DFT results

When cubic Li2PdIn intermetallic (F-43m, no. 216) is calculated with DFT-PBEsol, the density of states within about 0.2 eV of the Fermi level is 0.366 states/eV per atom, the mean Fermi velocity is 8.951 10⁵ m/s, the shear modulus (Hill average) is 22.58 GPa, the Young's modulus (Hill average) is 61.01 GPa, the elastic constant C11 is 78.99 GPa and the elastic constant C12 is 62.99 GPa.